At the DFT-PBEsol level, C diffusion along the Σ13 (31-40)[0001] symmetric tilt grain boundary in hcp Ru (remark: the same calculation in r2SCAN missed its lab check) shows a ΔE_seg (reference: most stable solute site in bulk Ru, negative = segregation favored) of -1.30 eV.